[r²SCAN] BAs (F-43m) at 6.25% Te occupancy of the As site (2.3×10²¹ Te atoms per cm³), periodic array of neutral dopants, at the undoped r2SCAN lattice, site symmetry -43m (remark: not checked against measurements): average Te nearest-neighbor distance = 2.223 angstrom, Te displacement from the substitutional site = 0.00 angstrom, mean nearest-neighbour distance at the substitution site in the pristine host = 2.072 angstrom